DFT results

| crystal | functional | remark | formation energy (against CH4(g) and H2(g)) [eV] |
|---|---|---|---|
| CH<sub>2</sub>C(C)CH<sub>2</sub> on the Al-terminated (10-11) surface of Ni<sub>2</sub>Al<sub>3</sub> | optB88-vdW//rev-vdW-DF2 | the same calculation in rev-vdW-DF2 missed its lab check | 3.28 |